Relaxed structures from a DFT study of the aqueous cleavage of the Si-N bond of SiF2-NH in the ring SiF2NH(SiH2NH)3 (a cluster model of silicon nitride) by water (helped by H3PO4); 3 further explicit waters

They can include metastable forms and fragments. Learned potentials proposed many of the starting structures.

The reactants' complex (2 F, 21 H, 4 N, 8 O, 1 P and 4 Si atoms, singlet), relaxed in B3LYP-D4 in a continuum of water:
40
pbc="F F F"
F -2.334 2.767 -3.232
Si -2.383 1.582 -2.145
F -3.836 0.929 -2.362
N -2.349 2.171 -0.549
Si -0.971 2.794 0.359
N 0.382 1.749 0.243
Si 1.759 1.822 -0.781
N 1.628 0.642 -2.083
Si 0.375 0.687 -3.309
N -1.151 0.494 -2.515
O 2.401 -4.141 2.022
O -1.159 -1.784 -0.359
P 0.27 -1.986 0.232
O 0.344 -3.488 0.645
O 1.27 -1.864 -0.978
O 0.594 -1.022 1.332
O -2.829 -0.409 0.949
O 2.757 -1.602 2.914
O -1.264 -0.182 3.156
H -3.233 2.596 -0.247
H -1.455 2.918 1.751
H -0.555 4.116 -0.165
H 0.3 0.857 0.749
H 1.826 3.203 -1.315
H 3.006 1.476 -0.063
H 2.547 0.409 -2.478
H 0.326 1.977 -4.033
H 0.66 -0.426 -4.24
H -1.197 -0.358 -1.939
H 3.156 -4.406 1.473
H 2.65 -3.262 2.414
H -1.848 -1.236 0.204
H 1.183 -3.775 1.169
H 1.406 -0.93 -1.343
H -1.068 0.741 3.377
H -2.787 0.466 0.508
H 2.511 -1.48 3.843
H 1.972 -1.302 2.395
H -2.382 -0.269 1.824
H -0.52 -0.472 2.575

The products' complex (2 F, 21 H, 4 N, 8 O, 1 P and 4 Si atoms, singlet), relaxed in B3LYP-D4 in a continuum of water:
40
pbc="F F F"
F 1.498 -3.445 -0.98
Si 0.418 -2.413 -1.664
F 0.546 -3.23 -3.14
N 0.347 -1.52 0.055
Si 1.921 -1.052 0.832
N 1.867 0.565 1.378
Si 2.695 1.936 0.726
N 2.353 2.231 -0.955
Si 0.985 2.891 -1.72
N -0.277 1.582 -1.955
O -3.043 -1.58 0.214
O -0.975 2.816 1.712
P -1.598 1.466 1.618
O -1.595 0.756 0.282
O -3.164 1.51 2.021
O -0.915 0.537 2.723
O -1.649 -1.994 2.514
O -1.196 -2.774 -1.492
O 0.965 -0.978 -2.312
H -0.276 -0.692 0.011
H 2.081 -2.035 1.922
H 2.996 -1.156 -0.169
H 1.169 0.763 2.101
H 2.271 3.102 1.526
H 4.159 1.729 0.78
H 3.046 1.835 -1.596
H 1.292 3.348 -3.087
H 0.317 3.902 -0.886
H -0.969 1.81 -2.68
H -2.188 -2.329 3.247
H -2.638 -0.68 0.189
H -0.143 -2.15 0.703
H -0.816 1.361 -1.071
H -3.342 1.998 2.842
H -2.256 -1.951 1.728
H 0.166 0.675 -2.218
H -1.581 -3.286 -2.22
H -1.196 -0.43 2.687
H 1.209 -1.03 -3.249
H -2.485 -2.086 -0.416

An intermediate (2 F, 21 H, 4 N, 8 O, 1 P and 4 Si atoms, singlet), relaxed in B3LYP-D4 in a continuum of water:
40
pbc="F F F"
F 0.588 1.271 -1.664
Si 0.481 -0.023 -0.547
F 1.956 -0.647 -1.091
N 0.408 -1.49 0.725
Si -0.764 -1.266 2.086
N -2.366 -1.622 1.611
Si -3.47 -0.852 0.519
N -3.211 -1.154 -1.169
Si -2.093 -0.543 -2.306
N -0.395 -1.057 -1.935
O -1.109 0.423 -0.012
O 1.258 0.974 0.687
P 2.584 0.967 1.479
O 2.931 -0.309 2.148
O 3.735 1.403 0.476
O 2.434 2.131 2.536
O 1.882 4.354 1.236
O 2.528 3.117 -1.178
O -0.562 -3.788 -0.847
H 0.201 -2.392 0.264
H -0.378 -2.294 3.084
H -0.54 0.07 2.657
H -2.719 -2.501 1.992
H -4.777 -1.501 0.805
H -3.591 0.592 0.801
H -3.806 -1.895 -1.544
H -2.405 -1.208 -3.596
H -2.088 0.914 -2.51
H 0.186 -0.986 -2.778
H 1.8 2.527 -1.476
H -1.237 1.354 0.213
H 2.49 5.086 1.424
H 1.356 -1.597 1.112
H 3.429 2.075 -0.199
H -0.407 -2.068 -1.713
H 2.226 3.027 2.114
H 2.1 4.063 0.32
H 2.91 3.51 -1.977
H -0.1 -4.593 -1.124
H -1.461 -4.072 -0.619

An intermediate (2 F, 21 H, 4 N, 8 O, 1 P and 4 Si atoms, singlet), relaxed in B3LYP-D4 in a continuum of water:
40
pbc="F F F"
F -0.257 -2.153 -2.251
Si 1.093 -1.166 -1.976
F 2.519 -0.117 -1.641
N 1.245 -1.669 -0.315
Si 2.461 -1.17 0.753
N 2.27 0.615 1.213
Si 2.731 2.041 0.12
N 1.457 2.449 -0.923
Si 0.984 1.862 -2.484
N 0.197 0.308 -2.362
O -2.453 -2.224 0.237
O -0.568 0.743 1.799
P -1.577 1.419 0.791
O -1.684 0.484 -0.471
O -3.011 1.377 1.425
O -1.154 2.81 0.515
O 1.944 -1.932 -3.196
O -4.467 -0.817 1.582
O -0.922 -1.711 2.416
H 0.523 -2.282 0.061
H 2.279 -1.844 2.055
H 3.86 -1.278 0.309
H 2.769 0.751 2.106
H 3.999 1.691 -0.531
H 2.91 3.108 1.126
H 0.685 2.927 -0.441
H 2.144 1.875 -3.4
H -0.045 2.8 -2.995
H -0.548 0.16 -3.047
H -1.476 -2.031 1.655
H -2.114 -1.43 -0.22
H 1.264 0.745 1.468
H -0.895 0.455 -1.138
H -3.517 0.507 1.476
H -3.278 -1.895 0.654
H 2.838 -1.584 -3.324
H -5.343 -0.679 1.184
H -4.643 -1.09 2.498
H -0.744 -0.236 2.07
H -1.476 -1.821 3.203

An intermediate (2 F, 21 H, 4 N, 8 O, 1 P and 4 Si atoms, singlet), relaxed in B3LYP-D4 in a continuum of water:
40
pbc="F F F"
F 2.983 -0.949 -1.717
Si 2.893 -0.354 -0.157
F 2.666 0.235 1.443
N 2.156 -1.945 0.396
Si 1.732 -2.199 2.163
N 0.409 -1.221 2.6
Si 0.235 0.477 2.931
N 0.017 1.499 1.55
Si 1.09 2.205 0.437
N 1.727 0.942 -0.731
O -2.312 1.849 -2.17
O -2.211 -1.986 -2.184
P -1.187 -1.398 -1.115
O -2.057 -1.077 0.181
O -0.579 -0.112 -1.644
O -0.223 -2.497 -0.776
O 4.515 -0.095 -0.102
O -2.804 1.454 0.471
O -3.96 -0.17 -3.024
H 1.245 -2.124 -0.138
H 1.329 -3.618 2.212
H 2.963 -1.957 2.931
H -0.488 -1.706 2.521
H 1.405 0.935 3.705
H -1.01 0.601 3.723
H -0.967 1.577 1.261
H 2.27 2.855 1.03
H 0.348 3.13 -0.443
H 2.136 1.392 -1.563
H -1.944 2.615 -2.634
H -1.569 1.197 -2.05
H -2.754 1.79 -0.456
H -4.093 -0.193 -3.983
H -3.715 1.605 0.767
H -2.885 -1.321 -2.524
H -2.37 -0.129 0.279
H 0.853 0.465 -1.128
H 4.854 0.272 0.729
H 2.762 -2.707 0.057
H -3.459 0.663 -2.848

An intermediate (2 F, 21 H, 4 N, 8 O, 1 P and 4 Si atoms, singlet), relaxed in B3LYP-D4 in a continuum of water:
40
pbc="F F F"
F -0.516 2.3 1.47
Si -0.369 0.793 2.388
F -0.24 -0.69 3.177
N -1.163 -0.049 0.956
Si -1.855 0.939 -0.392
N -0.59 1.635 -1.319
Si 0.471 2.949 -1.081
N 1.983 2.409 -0.183
Si 2.159 2.356 1.647
N 1.342 1.023 2.317
O -2.937 -2.255 1.451
O 0.692 -0.827 -2.586
P 1.633 -1.191 -1.354
O 2.443 -2.509 -1.806
O 0.818 -1.637 -0.168
O 2.577 -0.04 -1.167
O -1.41 1.367 3.545
O -1.208 -3.384 -0.386
O -1.323 -2.468 -2.97
H -1.86 -0.753 1.289
H -2.798 1.91 0.181
H -2.55 -0.041 -1.25
H -0.313 1.035 -2.104
H -0.103 4.086 -0.353
H 1.027 3.351 -2.388
H 2.758 2.993 -0.534
H 3.612 2.172 1.834
H 1.728 3.689 2.099
H 1.924 0.278 2.697
H -0.911 -4.298 -0.257
H 3.042 -2.365 -2.558
H -0.064 -1.475 -2.757
H -2.828 -2.672 2.318
H -2.359 -2.774 0.841
H -1.722 2.272 3.397
H -1.375 -2.92 -2.091
H 2.216 1.432 -0.557
H -0.409 -0.655 0.534
H -0.399 -2.817 -0.268
H -1.123 -3.169 -3.609

An intermediate (2 F, 21 H, 4 N, 8 O, 1 P and 4 Si atoms, singlet), relaxed in B3LYP-D4 in a continuum of water:
40
pbc="F F F"
F -0.93 0.679 -1.515
Si -1.22 -0.479 -0.273
F -1.4 -1.569 1.038
N -2.902 -0.396 -0.552
Si -3.718 0.515 -1.783
N -3.71 2.232 -1.558
Si -2.403 3.349 -1.42
N -1.484 3.247 0.056
Si -0.05 2.42 0.453
N -0.345 0.671 0.901
O 2.955 0.217 -1.419
O 1.602 -2.87 0.398
P 2.45 -1.968 1.37
O 2.165 -2.443 2.832
O 3.943 -2.389 1.192
O 2.18 -0.514 1.133
O -0.156 -1.565 -0.991
O 4.845 -1.725 -1.128
O -0.298 -2.046 3.496
H 4.351 -2.144 0.282
H -3.132 0.202 -3.106
H -5.138 0.089 -1.75
H -4.596 2.598 -1.204
H -3.009 4.701 -1.448
H -1.453 3.166 -2.536
H -1.931 3.706 0.854
H 0.936 2.389 -0.634
H 0.514 2.986 1.695
H -0.804 0.621 1.82
H 4.218 -0.99 -1.356
H 1.198 -2.311 3.135
H 0.909 -2.379 -0.155
H 2.589 0.035 -0.522
H 2.237 -0.013 -2.029
H 0.23 -1.265 -1.828
H -0.722 -2.833 3.873
H 0.597 0.229 1.071
H -3.493 -0.942 0.073
H 5.726 -1.319 -1.103
H -0.751 -1.89 2.64

An intermediate (2 F, 21 H, 4 N, 8 O, 1 P and 4 Si atoms, singlet), relaxed in B3LYP-D4 in a continuum of water:
40
pbc="F F F"
F 1.476 2.502 -1.727
Si 0.365 1.342 -2.302
F 0.499 1.896 -3.835
N -0.889 1.936 -1.297
Si -0.609 2.873 0.128
N 0.546 2.146 1.199
Si 2.236 2.239 1.264
N 2.975 0.701 0.565
Si 3.002 0.218 -1.209
N 1.441 0.06 -1.868
O -3.115 -1.025 0.929
O 0.072 -2.282 0.189
P 0.314 -1.73 1.57
O -0.093 -2.823 2.666
O 1.705 -1.273 1.904
O -0.662 -0.487 1.841
O -1.863 -1.634 -1.415
O -2.671 -3.421 2.284
O -0.89 0.084 -3.045
H -1.823 1.545 -1.402
H -0.118 4.236 -0.173
H -1.911 2.948 0.831
H 0.154 1.325 1.68
H 2.758 2.19 2.645
H 2.777 3.383 0.514
H 3.952 0.657 0.897
H 3.862 1.225 -1.85
H 3.648 -1.109 -1.167
H 1.095 -0.897 -1.93
H -3.848 -0.392 0.94
H -1.603 -0.616 1.532
H -1.103 -1.916 -0.81
H -1.045 -3.121 2.57
H 2.491 -0.1 1.089
H -2.175 -2.44 -1.854
H -2.879 -1.179 -0.018
H -3.186 -3.484 3.104
H -2.976 -2.592 1.85
H -0.619 -0.36 -3.865
H -1.29 -0.627 -2.423

An intermediate (2 F, 21 H, 4 N, 8 O, 1 P and 4 Si atoms, singlet), relaxed in B3LYP-D4 in a continuum of water:
40
pbc="F F F"
F 0.41 -1.179 -2.185
Si 0.98 0.24 -1.516
F 2.032 0.388 -2.85
N 2.315 0.214 -0.404
Si 2.288 0.148 1.294
N 1.193 1.415 2.054
Si 0.917 3.043 1.241
N -0.594 3.08 0.468
Si -1.086 2.594 -1.132
N 0.137 1.689 -1.925
O -2.598 -4.24 -2.284
O -0.729 -2.247 0.995
P -1.163 -0.747 0.781
O -2.544 -0.75 0.029
O -1.289 -0.079 2.108
O -0.117 -0.04 -0.099
O -0.154 -3.695 -1.069
O -2.426 -1.473 -2.456
O 2.209 1.884 4.66
H 3.224 0.422 -0.817
H 1.797 -1.106 1.889
H 3.632 0.488 1.804
H 1.557 1.586 3.025
H 2.041 3.211 0.307
H 0.962 3.996 2.365
H -1.374 3.328 1.084
H -1.321 3.783 -1.992
H -2.378 1.889 -0.977
H 0.516 2.153 -2.75
H -3.299 -4.599 -1.715
H -0.995 -3.965 -1.505
H 0.253 0.972 2.194
H -1.474 -1.354 -2.621
H 3.177 1.832 4.682
H 0.204 -2.991 -1.639
H -0.533 -2.815 0.172
H -2.52 -1.04 -0.95
H -2.555 -2.45 -2.466
H 1.915 1.202 5.285
H -2.615 -4.786 -3.086

An intermediate (2 F, 21 H, 4 N, 8 O, 1 P and 4 Si atoms, singlet), relaxed in B3LYP-D4 in a continuum of water:
40
pbc="F F F"
F -2.472 0.896 -0.851
Si -1.115 0.049 -1.239
F -2.064 -1.002 -2.164
N -0.063 0.369 -2.568
Si 1.181 1.539 -2.604
N 2.583 1.024 -1.528
Si 3.035 -0.761 -1.526
N 2.057 -1.621 -0.432
Si 0.587 -2.471 -0.642
N -0.755 -1.361 -0.11
O -2.517 -0.174 2.791
O 1.892 1.771 1.028
P 0.439 1.414 1.166
O -0.328 2.706 1.69
O 0.118 0.22 2.05
O -0.134 1.135 -0.274
O -3.228 -2.186 1.046
O -2.97 2.314 1.504
O 2.229 -1.449 2.492
H -0.264 -0.11 -3.446
H 0.846 2.9 -2.163
H 1.778 1.539 -3.955
H 3.413 1.572 -1.803
H 4.448 -0.76 -1.111
H 2.818 -1.211 -2.911
H 2.335 -1.551 0.565
H 0.497 -3.632 0.259
H 0.357 -2.801 -2.056
H -1.641 -1.878 0.088
H -1.554 -0.071 2.605
H -2.887 0.672 2.468
H 2.387 1.33 -0.525
H -3.591 3.058 1.549
H -0.468 -0.973 0.818
H -4.007 -1.9 0.545
H -3.057 -1.455 1.694
H -1.324 2.619 1.686
H -3.011 1.981 0.588
H 1.481 -0.805 2.425
H 2.969 -0.937 2.851

An intermediate (2 F, 21 H, 4 N, 8 O, 1 P and 4 Si atoms, singlet), relaxed in B3LYP-D4 in a continuum of water:
40
pbc="F F F"
F 1.647 1.479 -0.6
Si 0.264 1.017 0.338
F 0.087 2.626 0.821
N -1.169 0.514 1.303
Si -1.319 -1.03 1.976
N -2.023 -2.197 0.734
Si -3.44 -1.547 -0.214
N -2.898 -0.492 -1.438
Si -2.529 1.184 -1.378
N -0.747 1.417 -1.293
O 1.464 0.749 1.744
O -0.089 -2.864 -1.067
P 0.886 -1.716 -1.169
O 0.637 -1.032 -2.601
O 2.352 -2.037 -1.014
O 0.456 -0.656 -0.098
O 2.457 0.842 -3.098
O 3.416 -0.871 1.131
O 2.477 2.907 2.909
H -1.264 -2.497 0.04
H -2.353 -1.026 3.035
H -0.106 -1.722 2.446
H -2.296 -3.067 1.216
H -4.095 -2.732 -0.795
H -4.266 -0.84 0.779
H -2.729 -0.933 -2.346
H -2.923 1.809 -2.66
H -3.17 1.851 -0.238
H -0.328 0.846 -2.041
H 1.851 1.575 2.157
H -1.665 1.254 1.798
H 2.756 3.576 2.263
H 1.369 -0.41 -2.882
H 3.554 -1.553 1.806
H 3.375 0.532 -3.107
H 2.31 1.188 -2.192
H -0.515 2.384 -1.549
H 3.059 -1.355 0.331
H 3.279 2.706 3.417
H 2.231 0.119 1.537

An intermediate (2 F, 21 H, 4 N, 8 O, 1 P and 4 Si atoms, singlet), relaxed in B3LYP-D4 in a continuum of water:
40
pbc="F F F"
F -1.239 -1.517 1.502
Si -0.477 -0.861 0.153
F -1.973 -0.366 -0.491
N 0.344 -0.18 -1.456
Si -0.693 0.181 -2.903
N -1.502 1.673 -2.719
Si -2.774 2.223 -1.674
N -2.249 2.677 -0.083
Si -1.85 1.795 1.324
N -0.343 0.815 1.072
O 0.334 -4.503 0.253
O 1.046 -1.034 3.158
P 1.826 -1.81 1.967
O 3.22 -1.258 1.972
O 1.666 -3.296 2.155
O 1.095 -1.356 0.645
O -0.696 -2.453 -0.756
O 1.779 2.078 -0.383
O 3.835 1.209 1.131
H 0.903 0.667 -1.232
H -1.584 -0.975 -3.086
H 0.257 0.302 -4.029
H -1.043 2.435 -3.224
H -3.305 3.458 -2.291
H -3.814 1.182 -1.578
H -1.976 3.661 -0.023
H -2.893 0.858 1.769
H -1.507 2.757 2.392
H 0.376 1.419 0.621
H 0.963 -4.917 -0.359
H 0.888 -4.112 0.997
H 2.568 1.83 0.168
H 3.59 0.301 1.462
H 1.857 3.023 -0.577
H 0.15 -1.384 3.308
H 3.971 1.74 1.931
H 0.066 0.596 1.991
H -0.265 -3.327 -0.356
H 1.055 -0.874 -1.718
H -1.604 -2.658 -1.032

An intermediate (2 F, 21 H, 4 N, 8 O, 1 P and 4 Si atoms, singlet), relaxed in B3LYP-D4 in a continuum of water:
40
pbc="F F F"
F 0.93 0.891 -2.077
Si 0.633 -0.196 -0.832
F 2.077 -0.998 -1.125
N 0.371 -1.325 0.693
Si -0.817 -0.742 1.929
N -2.435 -1.021 1.454
Si -3.413 -0.447 0.143
N -3.088 -1.152 -1.41
Si -1.904 -0.854 -2.601
N -0.258 -1.386 -2.048
O -0.869 0.54 -0.413
O 1.566 0.992 0.339
P 2.914 0.801 1.269
O 2.883 -0.584 1.813
O 4.117 0.866 0.209
O 2.96 1.978 2.187
O 2.664 4.515 1.352
O 0.553 3.25 0.321
O -0.624 -3.833 -0.484
H 0.118 -2.287 0.414
H -0.574 -1.611 3.106
H -0.459 0.641 2.275
H -2.891 -1.753 2.002
H -4.784 -0.909 0.48
H -3.408 1.026 0.06
H -3.682 -1.956 -1.621
H -2.21 -1.721 -3.762
H -1.775 0.546 -3.033
H 0.361 -1.511 -2.858
H 1.126 1.976 0.364
H -0.999 1.464 -0.665
H 3.34 4.747 0.697
H 1.3 -1.4 1.149
H 4.301 1.761 -0.124
H -0.349 -2.337 -1.644
H 2.912 3.612 1.68
H 1.271 3.858 0.657
H -0.168 3.307 0.968
H -0.144 -4.671 -0.565
H -1.544 -4.079 -0.297
